Experiment gives Bi2Te3 (R-3m) an electron affinity of 5.2 eV.
Task: estimate the DFT (LDA) result for a sheet of Bi2Te3 in R-3m (1 layer).
Answer: electron affinity 4.5 eV

Task: estimate the DFT-PBE result for the (112̄0) surface of trigonal Cd₂BaCTe in P3m1 (film 8.8 angstroms in thickness).
Answer: electron affinity 3.2 eV

Task: estimate the vdW-DF result for the (110) surface of 3C-SiC in F-43m (4.6 Å film, hydrogen-capped).
Answer: electron affinity 2.4 eV

In the lab, TiO2 (rutile, P42/mnm) shows an electron affinity of 4 eV (single crystal, vacuum-reduced n-type, derived using Au work function 4.9 eV, Au Schottky barrier height).
Task: estimate the PBEsol+U result for the (110) surface of rutile titanium dioxide in P4₂/mnm (film 13.0 angstroms in thickness).
Answer: electron affinity 5.0 eV

Q: What does DFT-PBEsol give for a nanosheet of magnesium alanate (MgAl₂H₈)?
A: The electron affinity is 3.3 eV.

Task: estimate the DFT-HSE06 result for a nanosheet of hexagonal boron arsenide (BAs) in P6₃/mmc (4-layer-thick film).
Answer: electron affinity 4.9 eV

Experimentally, GaSe (phase not stated) has an electron affinity of 3.35 eV.
Q: What does DFT (LDA) give for a sheet of delta-GaSe in P63mc (1 layer)?
A: The electron affinity is 3.9 eV.

Task: estimate the DFT-r2SCAN result for the (100) surface of HfSiO4 in Pmn21 (6.0 Å film).
Answer: electron affinity 2.9 eV

Q: What does DFT-PBE give for the (110) surface of cubic InBTeF₄ in F4̄3m (film 10.9 angstroms in thickness) (remark: doubtful: the cells may differ in a second way, such as a distortion that only some of them made, so their differences needn't come from the stated change)?
A: The electron affinity is 7.1 eV.

Q: What does HSE06@PBE give for a neutral Ge-on-As antisite in a sheet of GeAsSe (24-atom cell)?
A: The electron affinity is 4.7 eV.

Task: estimate the PBE+D4 result for the (100) surface of tetragonal In₅As₃Sb₂ in I4̄m2 (film 8.9 angstroms in thickness).
Answer: electron affinity 3.9 eV

Q: What does PBE+D3(BJ) give for a nanosheet of rhombohedral Hf₂N₂ClBr in R3m (3-layer-thick film) (remark: doubtful)?
A: The electron affinity is 4.1 eV.

Q: What does PBEsol+D3(BJ) give for the (112̄0) surface of trigonal ZnCdBeSe₃ in P3m1 (film 7.9 angstroms in thickness)?
A: The electron affinity is 3.9 eV.

Task: estimate the DFT-PBEsol result for a slab model of the (001) surface of osmium diselenide (OsSe₂) (~9 Å thick, outermost Se replaced by S).
Answer: electron affinity 4.7 eV

Q: What does HSE06@PBE give for the (010) surface of monoclinic AlGa₃P₂As₂ in Cm (film 9.8 angstroms in thickness)?
A: The electron affinity is 4.1 eV.

Task: estimate the PBE0@PBE result for the (0001) surface of β-germanium nitride in P6₃/m (film 6.2 angstroms in thickness).
Answer: electron affinity 4.4 eV

Task: estimate the DFT-PBEsol result for the (112̄0) surface of trigonal Si₃Ge₂Sn in P3m1 (4.0 Å layer with hydrogen surface passivation).
Answer: electron affinity 3.0 eV

Task: estimate the PBEsol+U result for Sn_Sb in a sheet of MnSb₂F₁₂ (doped with 16.7% tin) (remark: doubtful).
Answer: electron affinity 9.1 eV

Q: What does DFT-HSE06 give for the (112̄0) surface of hexagonal diamond silicon in P6₃/mmc (5.7 Å layer with hydrogen surface passivation)?
A: The electron affinity is 2.7 eV.

When SiO2 (amorphous) is measured, the electron affinity is 0.9 eV (300 K, approximate).
Task: estimate the DFT-r2SCAN result for the (100) surface of rutile-type silica (film 8.4 angstroms in thickness).
Answer: electron affinity 3.5 eV

Q: What does DFT (LDA) give for the (11-20) surface of MgCdTe2 in R3m (9.3 Å film)?
A: The electron affinity is 4.1 eV.

Task: estimate the PBE+D3 result for a nanosheet of Ga₆Te₅S (remark: doubtful).
Answer: electron affinity 4.0 eV

Task: estimate the SCAN result for the (11-20) surface of GaAl2Sb3 in P3m1 (8.7 Å film).
Answer: electron affinity 4.1 eV

Q: What does DFT-HSE06 give for neutral V_O (3-fold site) in a sheet of HAlO₂ (32-atom host supercell) (remark: doubtful)?
A: The electron affinity is 1.3 eV.

Q: What does DFT-r2SCAN give for the (11-20) surface of Ga2AlAs3 in P3m1 (10.2 Å film)?
A: The electron affinity is 4.2 eV.

Task: estimate the PBE+D3(BJ) result for a nanosheet of Bi₃SbS₆ (remark: doubtful).
Answer: electron affinity 4.3 eV

Q: What does DFT-PBE give for the (110) surface of orthorhombic SnGeSe₂ in Cmc2₁ (film 12.5 angstroms in thickness)?
A: The electron affinity is 3.7 eV.

Q: What does r2SCAN+D3(BJ) give for the (112̄0) surface of trigonal GaInAs₂ in P3m1 (film 6.3 angstroms in thickness)?
A: The electron affinity is 4.3 eV.

Q: What does revTPSS give for a slab model of the (110) surface of aluminum arsenide (AlAs) (slab thickness of about 14 Å)?
A: The electron affinity is 4.5 eV.

In the lab, HfO2 (phase not stated) shows an electron affinity of 2.7 eV.
Q: What does HSE06@PBE give for the (001) surface of orthorhombic-I hafnium oxide (film 10.1 angstroms in thickness)?
A: The electron affinity is 3.3 eV.

Task: estimate the DFT-PBE result for the (110) surface of cubic lanthanum oxyfluoride in F4̄3m (film 8.2 angstroms in thickness).
Answer: electron affinity 1.1 eV

Task: estimate the DFT-PBEsol result for the (100) surface of tetragonal AgYTe₂ in P4̄2₁m (film 3.5 angstroms in thickness).
Answer: electron affinity 4.2 eV